First-principles data

Task: estimate the ωB97M-V/C-PCM//B3LYP-D4 result for the wet-etch step in which aqueous HF₂⁻ breaks the W-O bond of the WO₃ cluster model WO₂(OH)-OWO₂OH (4 additional explicit waters, etchant concentration 1 mol/L, via initial coordination of the entering group to the metal) (remark: this method missed its lab check; the metal has fewer neighbors than in many solids, so may react far more easily than its film; the metal may hold too few waters; ωB97M-V's barriers on metals are below measured ones; forms with a further bridge, which can be much lower, were left out).
Answer: Gibbs energy barrier at 25 °C (largest rise from the reactants or any minimum reached first) 71.4 kJ/mol and log10 of the Eyring rate per bond in s⁻¹ (25 °C, 1 mol/L of etchant) 0.3

Q: What does r²SCAN ΔSCF on r²SCAN+rVV10 geometries give for a surface Cu atom (bonded to 9 Cu, and to Hf of the adsorbate; 0.1 Å above the adsorbate-free surface's top heavy atom) beside intact adsorbed Hf(NEtMe)4 on clean Cu(111) surface (coverage = 0.67/nm2) (remark: its lab check passed, but had no case like this)?
A: The core-level Cu 2p3/2 binding energy (from the Fermi level, calibrated to one measured line) is 932.63 eV, the core-level Cu 2p3/2 binding-energy shift (relative to the substrate's own line) is -0.17 eV, the initial-state part of the Cu 2p3/2 shift (relative to the substrate's own line) is -0.25 eV and the final-state (screening) part of the Cu 2p3/2 shift (relative to the substrate's own line) is 0.08 eV.

Q: What does RPBE//r²SCAN+rVV10 give for the etch step *ZnCl + HCl(g) → *ZnCl-Cl + H (on 1 S) (HCl splitting its H-Cl bond; once the site has reacted with 1 HCl) on zinc blende ZnS(110), unpassivated (cell area 1.22 nm²) (remark: not checked against measurements; other bonds change too)?
A: The energy of the same dissociation (from the separated reactants to its lowest product found, which may be bonded otherwise than in the equation) is -0.18 eV.

Task: estimate the r²SCAN ΔSCF on r²SCAN+rVV10 geometries result for a C atom (in C9H24HfN3; bonded to 3 H and N; C-N 1.47 Å) of reacted Hf(NEtMe)4 (split into C9H24HfN3 (on Al and N) and C3H8N (on Al)) on bare, unpassivated (10-10) AlN (coverage = 0.59/nm2) (remark: its lab check passed, but had no case like this; other products may be lower).
Answer: core-level C 1s binding energy (from the vacuum level of the adsorbate-free surface, calibrated to one measured line) 290.24 eV

Task: estimate the RPBE//r²SCAN+rVV10 result for the etch step ClF3(g) → ClF2 (on 1 Si) + F (on 1 Si) (ClF3 breaking its Cl-F bond) on bare Si(111), with adatoms and rest atoms (2×2) (1.54 nm² cell) (remark: not checked against measurements).
Answer: reaction energy (from the separated reactants to the product) -5.77 eV

Task: estimate the DFT (r2SCAN) result for Li substituting for Al in Al₂Au (space group Fm-3m, No. 225) (remark: not checked against measurements).
Answer: solution energy (against bulk Li and bulk Al) 0.24 eV

Q: What does DFT (r2SCAN) give for an O atom (bonded to 2 Ga and 2 Zn; to 1 Ga and 2 Zn without the defect; 2.87 Å from the defect) at an O vacancy with one H 2.9 Å away (charge -1; as H on metal; the missing O was bonded to 2 In and 2 Ga; the metals nearest to the vacant site are Zn at 0.9 Å, In at 2.2 Å, In at 2.4 Å, Ga at 2.6 Å and Zn at 3.4 Å) in amorphous In-Ga-Zn oxide (In:Ga:Zn = 2:3:1) (remark: such values missed their lab check; a learned potential made the glass; metals trap two of the electrons, and in HSE06 such forms are almost never as stable as charge +1)?
A: The quadrupole coupling C_Q of ¹⁷O is -3.61 MHz and the field-gradient asymmetry η is 0.50.

Q: What does PBE0-D3(BJ)/SMD//B3LYP-D4 give for the aqueous reaction of H₃PO₄ with GeF₃-NH₂ (a model cluster for the oxidised surface of germanium nitride) that breaks the Ge–N bond (associative pathway, 3 additional explicit waters, etchant concentration 1 mol/L) (remark: this method missed its lab check; in ωB97M-V/SMD it lies below a neighboring minimum, so is no barrier from that side)?
A: The Gibbs energy of the first transition state relative to the separated reactants (Ge-O forms and H transfer, 25 °C) is 24.5 kJ/mol.

Q: What does harmonic transition-state theory on rev-vdW-DF2 give for the reaction AlH3(N(CH3)3)* → AlH3* + N(CH3)3* on Al-terminated γ-TiAl(110) precovered with 7.3 Br per nm² (A = 1.37 nm²) (remark: this method missed its lab check on clean surfaces' barriers; the layer has a lower arrangement that the search missed; the barrier may be too high, as the path starts above the reactants' lowest state; the saddle has no imaginary mode on a rigid slab; the surface itself rearranges; counts from the reactant's rearranged layer; the top may be too high, as its layer is in a higher form than the reactant's; may include a further rebuilding of the surface; any barrier to entering the layer is left out; may be too fast, as any rise to the separated fragments isn't counted)?
A: The log10 of the reaction probability per collision from the gas (300 °C, if the layer doesn't block it) is 0.0.

Task: estimate the rev-vdW-DF2 result for MoOBr/Si-terminated Mo₃Si(110) with an O precoverage of 8.9 nm⁻² (A = 1.35 nm²) (remark: the surface itself rearranges; the layer has a lower arrangement that the search missed).
Answer: shortest bond from adsorbate Mo to surface Si 2.39 Å, shortest bond from adsorbate Mo to surface Mo 2.74 Å, shortest bond from adsorbate O to surface Si 1.66 Å, Mo-Br bond length within the adsorbate 2.42 Å and Mo-O bond length within the adsorbate 1.92 Å

Q: What does hybrid DFT (HSE06) give for Ge at an interstitial site near the interface between HfO₂/SiO₂ and strained Si₀.₇₅Ge₀.₂₅(001) (in-plane lattice parameter of Si) (7.0 Å into the Si0.75Ge0.25 from interface 4, the lower (001) face of Si0.75Ge0.25 against SiO2, bonded to 2 Ge + 4 Si at charge +2, bonded to 3 Si at charge -2) (remark: one site in one model; one charge is only metastable; not converged with the cell's size; this method missed its lab check)?
A: The transition level above valence band of Si0.75Ge0.25 (-1/-2) is 1.13 eV, the transition level below conduction band of Si0.75Ge0.25 (-1/-2) is -0.21 eV, the transition level above valence band of amorphous HfO2 (-1/-2) is 4.60 eV, the transition level below conduction band of amorphous HfO2 (-1/-2) is 0.95 eV, the transition level above valence band of amorphous SiO2 (-1/-2) is 5.17 eV and the transition level below conduction band of amorphous SiO2 (-1/-2) is 2.30 eV.

Task: estimate the HSE06-D3(BJ)//r²SCAN+rVV10 result for the ligand transfer F* + AlCl(CH3)2 → CH3* + AlFCl(CH3), which hands CH3 to a top Ga atom (originally bonded to 3 N and 3 F) on GaN(0001) with F:Ga(top) = 3:4 (cell area 1.40 nm²) (remark: not checked against measurements; the polar slab has an unscreened field).
Answer: reaction energy (from the separated reactants to the adsorbed products, before desorption) -4.65 eV and reaction energy (from the separated reactants to the separated products, in the surface's lowest form found) -1.19 eV

Task: estimate the transition-state theory on RPBE with r²SCAN+rVV10's prefactor result for Zr_1 on Nb(110) (remark: the same calculation in r2SCAN+rVV10 missed its lab check on barriers; only a scale, as the barrier is under 3 kT).
Answer: rate per path of hopping in the easiest direction (400 °C) 8.6e+10 s⁻¹

Task: estimate the PBEsol ΔSCF on r²SCAN+rVV10 geometries result for an O atom (bonded to Ru) of intact adsorbed RuO4 on bare monoclinic HfO2(001) (coverage 0.95 per nm²) (remark: its lab check passed, but had no case like this; the surface is metastable, as it has a lower form; a bond of the surface opens; less sure, as electrons probably drifted into a level that the hole pulls down).
Answer: core-level O 1s binding energy (from the vacuum level of the adsorbate-free surface, calibrated to one measured line) 537.80 eV and core-level O 1s binding-energy shift (relative to the substrate's own line) 1.62 eV

Q: What does r²SCAN+rVV10 give for a Hf atom (in C2H7Cl2HfN2; bonded to 2 N and 2 Cl, and to 2 O of the surface) of the adsorbed product of the step O-HfCl3* + Me2NNH2 → O-HfCl2(NHNMe2)* + HCl (earlier: HfCl4 binds at O-H and loses Cl as HCl) on (101) face of alpha-cristobalite SiO₂ carrying 4.9 hydroxyls per square nanometre as single silanols (coverage = 0.61/nm2) (remark: the product may have lower forms)?
A: The shortest bond length Hf-N is 1.99 Å, the longest bond length Hf-N is 2.29 Å, the shortest bond length Hf-Cl is 2.42 Å, the longest bond length Hf-Cl is 2.44 Å, the shortest bond length Hf-O (to the surface) is 1.95 Å and the longest bond length Hf-O (to the surface) is 2.40 Å.

Task: estimate the r²SCAN+rVV10 result for the reaction O-H* + AlMe2Cl → O-AlMe2* + HCl (first ligand exchange) on hydroxylated α-Al₂O₃(0001) slab carrying 15.3 bridging OH groups per square nanometre (simulation cell of area 1.37 nm²) (remark: the saddle may be that of another motion).
Answer: H-Cl distance at the transition state (a bond that the reaction forms) 1.30 Å, Al-O distance at the transition state (a bond that the reaction forms) 1.81 Å, O-H distance at the transition state (a bond that the reaction breaks) 2.32 Å and Al-Cl distance at the transition state (a bond that the reaction breaks) 3.43 Å